Simulation summary

The recoil ejection of HfS from the surface of monoclinic HfO₂(1̄11), initially bare, with O replaced by S at 3.1 per nm² (outward-normal kick to the whole HfS group incl. shared ligands, 4 Hf-O, 1 Hf-S and 1 S-Hf bonds to the surface, Hf 1.48 Å below the highest atom, 1.31 nm² cell, 0 K, one trajectory, 17.27 eV recoil, departing fragment = kicked atoms plus ligands that stayed on them, minus any that broke away) was studied in r2SCAN molecular dynamics (remark: may be off, as the trajectory didn't conserve energy well), where its μ of the departing fragment within its integration spheres at 14.43 fs equals 0.00 μB, its μ of the departing fragment within its integration spheres at 29.12 fs equals 0.00 μB, its μ of the departing fragment within its integration spheres at 42.4 fs equals 0.00 μB, its μ of the departing fragment within its integration spheres at 60.1 fs equals 0.00 μB, its μ of the departing fragment within its integration spheres at 80.83 fs equals 0.00 μB and its μ of the departing fragment within its integration spheres at 107.83 fs equals 0.00 μB.
Within r2SCAN molecular dynamics, the recoil ejection of WH from the surface of initially bare W(110), then modified (added H: 3.5 per nm²) (kick along the outward normal to the group WH as a whole with ligands that it shared with its neighbours, which has 10 W-W and 2 H-W bonds to the surface and whose W lies 1.06 Å below the highest atom, 0.85 nm² cell at 0 K, one trajectory after a recoil of 10.88 eV, the departing fragment being the kicked atoms with any ligands that hung on them, less any that have broken away) is found to have a μ of the departing fragment within its integration spheres at 16.19 fs of 0.00 μB, a μ of the departing fragment within its integration spheres at 31.59 fs of 1.37 μB, a μ of the departing fragment within its integration spheres at 51.39 fs of 2.24 μB, a μ of the departing fragment within its integration spheres at 71.19 fs of 3.33 μB, a μ of the departing fragment within its integration spheres at 97.04 fs of 3.88 μB and a μ of the departing fragment within its integration spheres at 131.55 fs of 4.18 μB.
Within r2SCAN molecular dynamics, the recoil ejection of ZrF from the surface of fluorine-modified monoclinic ZrO₂(1̄11) (formerly bare, O substituted by 2 F, 0.8 per nm²) (outward-normal kick to the whole ZrF group incl. shared ligands, 5 Zr-O, 1 Zr-F and 1 F-Zr bonds to the surface, Zr 1.15 Å below the highest atom, 1.33 nm² cell, 0 K, one trajectory, 21.11 eV recoil, departing fragment = kicked atoms plus ligands that stayed on them, minus any that broke away) (remark: may be off, as the trajectory didn't conserve energy well) is found to have a μ of the departing fragment within its integration spheres at 105.12 fs of 0.00 μB, a μ of the departing fragment within its integration spheres at 148.75 fs of 0.00 μB, a μ of the departing fragment within its integration spheres at 211.45 fs of 0.00 μB and a μ of the departing fragment within its integration spheres at 289.43 fs of 0.00 μB.
Within r2SCAN molecular dynamics, the recoil ejection of SiCl from the surface of (100)-oriented Si slab with a 2×1 reconstruction and every dimer atom singly terminated by Cl (kick 50° from the outward normal at a random open azimuth to the group SiCl as a whole, which has 3 Si-Si bonds to the surface and whose Si lies 1.94 Å below the highest atom, 1.18 nm² cell at 0 K, one trajectory after a recoil of 8.587 eV, the departing fragment being the kicked atoms with any ligands that hung on them, less any that have broken away) (remark: may be off, as the trajectory didn't conserve energy well) is found to have a μ of the departing fragment within its integration spheres at 17.38 fs of 0.00 μB, a μ of the departing fragment within its integration spheres at 38.41 fs of 0.00 μB, a μ of the departing fragment within its integration spheres at 80.35 fs of 0.00 μB, a μ of the departing fragment within its integration spheres at 148.12 fs of 0.00 μB, a μ of the departing fragment within its integration spheres at 271.34 fs of 0.14 μB and a μ of the departing fragment within its integration spheres at 501.87 fs of 0.01 μB.
The recoil ejection of SiH from the surface of β-Si3N4(0001) with 6.0 Si-H and 6.0 NH per nm² (kick along the outward normal to the group SiH as a whole, which has 3 Si-N bonds to the surface and whose Si lies 1.16 Å below the highest atom, 1.50 nm² cell at 0 K, one trajectory after a recoil of 19.9 eV, the departing fragment being the kicked atoms with any ligands that hung on them, less any that have broken away) was studied in r2SCAN molecular dynamics (remark: may be off, as the trajectory didn't conserve energy well), where its μ of the departing fragment within its integration spheres at 4.74 fs equals 0.00 μB, its μ of the departing fragment within its integration spheres at 9.6 fs equals 0.00 μB, its μ of the departing fragment within its integration spheres at 15.49 fs equals 0.22 μB, its μ of the departing fragment within its integration spheres at 23.19 fs equals 0.33 μB, its μ of the departing fragment within its integration spheres at 34.41 fs equals 0.09 μB and its μ of the departing fragment within its integration spheres at 196.7 fs equals 0.00 μB.